Computed values

- ZrSnO₄(001) (space group C2/c, no. 15), d_slab = 3.8 Å: GGA-PBEsol γ_surf 0.91 J m⁻²
- In₄GaAs₄Sb(100) (space group I-4m2, no. 119), d_slab = 8.6 Å: LDA (remark: doubtful: it includes the strain energy of another functional's geometry) γ_surf 0.61 J m⁻²
- Pb5S3Te2 (space group R-3m), (010) surface, 8.7 Å film: HISS (remark: doubtful: it includes the strain energy of another functional's geometry) γ_surf 0.21 J m⁻²
- Mg₂La₈In(001) (space group C2/m, no. 12), d_slab = 7.6 Å: r²SCAN γ_surf 0.90 J m⁻²